First-principles data

RPBE run on a 3-atom Cu cluster on TiN(111), with a full layer of O in the places of the next N, and H on one O in three, lowest form found, unreacted with the surface (remark: the same calculation in r2SCAN+rVV10 missed its lab check; the intact adatom is only metastable; an idealized termination) finished: island binding energy per atom with respect to well-separated adatoms (> 0 if bound) = 1.23 eV, E_detach (one atom to an isolated adatom) = 1.71 eV
r²SCAN+rVV10 run on a 5-atom Sb cluster on Si(111), with one CH3 on each top Si atom, lowest form found, unreacted with the surface (remark: this method missed its lab check) finished: island binding energy per atom with respect to well-separated adatoms (> 0 if bound) = 2.07 eV, E_detach (one atom to an isolated adatom) = 1.47 eV, binding energy per atom relative to free atoms (positive = bound) = 2.22 eV, fragmentation energy into adsorbed clusters of 3 and 2 atoms = 2.43 eV
DFT (PBEsol) run on 2-atom cluster of silver on an α-cristobalite SiO2(101) slab terminated with 4.9 single silanols nm⁻², lowest-energy geometry found, no chemical reaction with the support (remark: the same calculation in r2SCAN+rVV10 missed its lab check; the flat form isn't level) finished: island binding energy per atom with respect to well-separated adatoms (> 0 if bound) = 1.13 eV, E_detach (one atom to an isolated adatom) = 2.26 eV, E_form per atom (vs. bulk metal) = 1.73 eV, binding energy per atom relative to free atoms (positive = bound) = 1.36 eV
r²SCAN+rVV10 run on Zn5 cluster adsorbed on clean alpha-Al2O3(0001), lowest-energy geometry found, no chemical reaction with the support (remark: this method missed its lab check; the flat form isn't level) finished: island binding energy per atom with respect to well-separated adatoms (> 0 if bound) = 0.60 eV, E_detach (one atom to an isolated adatom) = 1.11 eV, E_form per atom (vs. bulk metal) = 0.70 eV, binding energy per atom relative to free atoms (positive = bound) = 0.98 eV, fragmentation energy into adsorbed clusters of 3 and 2 atoms = 1.38 eV